{"formula": "CsBaPuO₄", "sg": "I4mm, #107", "xc": "r²SCAN+U", "size of the spin moment per plutonium atom with spin-orbit interaction included [Bohr magnetons]": 2.55}
{"formula": "Ba₄Si₂₃", "sg": "Pm-3n, #223", "xc": "r2SCAN", "mean net atomic charge of Ba from Bader analysis [e]": 1.25, "mean net atomic charge of Si from Bader analysis [e]": -0.22}